## Imma Zn2SnO4(010) [spinel (110)] on Fm-3m MgO(100)
r²SCAN+rVV10 with HSE06 band edges results
Ev(Zn₂SnO₄) - Ev(MgO): 0.686 eV
Ec(Zn₂SnO₄) - Ec(MgO): -3.19 eV